- AlPO4 (space group Cmcm): HSE06 calculated E_gap 7.3 eV; vs experimental value: AlPO4 (phase not stated): optical gap = 8.1 eV
- orthorhombic GaAl₃PAs₃ (space group Amm2, No. 38), +3% biaxial strain in the (001) plane, other dimensions held: r2SCAN calculated E_gap 1.3 eV
- rhombohedral MnCo₄Ga₃ (space group R3̄m, No. 166): HSE03 calculated E_gap 0.0 eV
- monoclinic TaWSe₃Te (space group Pm, No. 6): HSE06+D3(BJ) calculated E_gap 0.0 eV
- orthorhombic MgGaAsO (space group Pca2₁, No. 29): DD-r2SCANH calculated E_gap 2.1 eV
- tetragonal MgS (space group P4₂/mnm, No. 136), at 6 GPa: mBEEF calculated E_gap 3.8 eV
- rhombohedral Cd₄SSe₂Te (space group R3m, No. 160): HISS+SOC calculated E_gap 0.9 eV
- hexagonal Sb2Te (space group P-3m1), +3% biaxial strain in the (0001) plane, other dimensions held: rev-vdW-DF2 calculated E_gap 0.0 eV
- rhombohedral LaCrO₃ (space group R3̄c, No. 167): PBE0 (remark: not the ground state) calculated E_gap 4.4 eV; vs experimental value: LaCrO3 (orthorhombic, Pnma): optical gap = 3.4 eV (optical measurement)
- tetragonal Hf₄Fe (space group I4/m, No. 87), at 6 GPa: PBEsol calculated E_gap 0.0 eV
- delafossite AgGaO₂ (space group R3̄m, No. 166), +2% uniaxial strain along [11-20], other dimensions held: HSE06 calculated E_gap 2.0 eV; vs experimental value: unstrained AgGaO2 (α, R-3m): band gap = 2.4 eV
- trigonal TaNb₃W₂C₃ (space group P3m1, No. 156): r2SCAN calculated E_gap 0.0 eV
- Rb2CaCdAs2 (space group P-4m2): HSE06 calculated E_gap 1.3 eV
- tetragonal Ba₂ZrTiN₄ (space group I4̄, No. 82), on the lattice of Ba2HfZrN4: HSE06 calculated E_gap 3.0 eV
- orthorhombic Cu₂HgGeS₂Se₂ (space group Fmm2, No. 42): B1WC calculated E_gap 0.8 eV
- tetragonal Hf₃Fe₂Ni (space group P4/mmm, No. 123): HISS calculated E_gap 0.0 eV
- orthorhombic Au₃Cu₅ (space group Cmmm, No. 65), +2.4% biaxial strain in the (001) plane, other dimensions held: HISS+SOC calculated E_gap 0.0 eV
- orthorhombic Na₂ZnSiS₂Se₂ (space group Fmm2, No. 42), +1.2% biaxial strain in the (010) plane: HSE06 calculated E_gap 2.1 eV
- orthorhombic Si₄CGe₃ (space group Amm2, No. 38), at 9 GPa: LDA calculated E_gap 0.0 eV
- cubic Ba₂AlTaO₆ (space group Fm3̄m, No. 225), at 4 GPa: r2SCAN calculated E_gap 4.2 eV
- trigonal CsNaCdS₂ (space group P3m1, No. 156): RS-DDH calculated E_gap 2.6 eV
- monoclinic CsRbAu₂Te₂Se₄ (space group C2, No. 5): HISS calculated E_gap 2.0 eV
- Nb3IrPt2 (space group P4/mmm): PBEsol calculated E_gap 0.0 eV
- rhombohedral FrKBr₂ (space group R3̄m, No. 166), on the lattice of FrKCl2: TASK calculated E_gap 7.3 eV